Computed values

crystal, symmetry, case, theory, N(E) within ~0.2 eV of EF [states/eV per atom], E_strain [meV per atom], mean in-plane normal stress in the tension-positive convention [GPa]
Ga2NAs, #156, -1.2% biaxial strain in the (0001) plane, DFT (PBEsol), 0.143, 3.110, -2.465